Relaxed structures from a DFT study of a free-standing 0.48 nm diameter [100] nanowire of Ni (Fm-3m); 6 atoms per repeat

They can include metastable forms, forms that only their symmetry keeps from distorting, and reference structures, such as a clean host or a free molecule. Many lattices were held, and may come from another functional.

A wire (6 Ni atoms, net moment 5 μB), relaxed in PBEsol:
6
Lattice="3.4617 0 0 0 14.9 0 0 -7.45 12.9038" pbc="T F F"
Ni 1.731 4.237 4.772
Ni 0 3.103 5.83
Ni 0 5.404 5.94
Ni 1.731 2.046 6.964
Ni 1.731 4.347 7.074
Ni 0 3.213 8.132
